Computed values

RuOF adsorbed on Ru(0001) / rev-vdW-DF2 / shortest bond between an Ru atom of the adsorbate and an Ru atom of the surface: 2.39 Å / nearest surface Ru distance from adsorbate O: 1.96 Å / Ru–F bond length in the adsorbate: 1.87 Å / Ru–O bond length in the adsorbate: 1.83 Å